Computed values

AlMe2Cl adsorbed on hydroxylated wurtzite ZnO(10-10), with 3.0 terminal OH, 3.0 bridging OH and 3.0 H2O per nm², non-dissociative adsorption, θ = 0.75 nm⁻²
functional: r2SCAN+rVV10
remark: a bond of the surface opens
d_min(Al_ads-O_surf): 1.82 Å
shortest H-bond distance r(H···Cl), surface O-H donor: 2.54 Å
largest adsorption-induced change in Al-Cl bond length: 0.134 Å
largest adsorption-induced change in Al-C bond length: 0.035 Å

AlMe2(OiPr) adsorbed on α-cristobalite SiO2(101) with 2.4 OSiMe3 and 2.4 OH per nm², non-dissociative adsorption, θ = 0.61 nm⁻²
functional: r2SCAN+rVV10
remark: distant slab atoms move, so it may depend on the cell's size; one of several forms of this termination
d_min(Al_ads-O_surf): 2.01 Å
largest adsorption-induced change in Al-O bond length: 0.023 Å
largest adsorption-induced change in Al-C bond length: 0.022 Å

AlEt3 adsorbed on Ru(0001), with a quarter layer of O in hcp hollows (2×2), coverage 0.99 per nm², intact
functional: rev-vdW-DF2
d_min(Al_ads-O_surf): 1.89 Å

AlCl3 on an amorphous Si2N2O substrate functionalized with NH2 (1.7/nm²), OH (3.4/nm²) and NH (3.4/nm²), non-dissociative adsorption, θ = 0.85 nm⁻²
functional: r2SCAN+rVV10
remark: one small patch, and a learned potential made the glass; the surface is metastable, as it has a lower form; a bond of the surface opens
d_min(Al_ads-O_surf): 1.76 Å
shortest H-bond distance r(H···Cl), surface N-H donor: 2.57 Å
largest adsorption-induced change in Al-Cl bond length: 0.115 Å

AlMe2(OiPr) adsorbed on Ir(111), with a quarter layer of O in fcc hollows (2×2), non-dissociative adsorption, θ = 0.98 nm⁻²
functional: rev-vdW-DF2
remark: at best metastable, as a reacted form is lower in r2SCAN+rVV10
d_min(Al_ads-O_surf): 1.88 Å

AlMe2(OiPr) adsorbed on β-Si3N4(0001) with 6.0 OH and 6.0 NH per nm², coverage 0.67 per nm², intact
functional: r2SCAN+rVV10
remark: the surface is metastable, as it has a lower form
d_min(Al_ads-O_surf): 1.91 Å
shortest O-H···O hydrogen bond length, from surface H to acceptor O: 1.68 Å
largest adsorption-induced change in Al-O bond length: 0.125 Å
largest adsorption-induced change in C-O bond length: 0.039 Å
largest adsorption-induced change in Al-C bond length: 0.018 Å

AlMe3 adsorbed on hydroxylated rutile SnO2(110), with 4.7 terminal OH and 4.7 bridging OH per nm², coverage 0.78 per nm², intact
functional: r2SCAN+rVV10
remark: at best metastable, as a reacted form is lower in r2SCAN+rVV10
d_min(Al_ads-O_surf): 1.90 Å
largest adsorption-induced change in Al-C bond length: 0.043 Å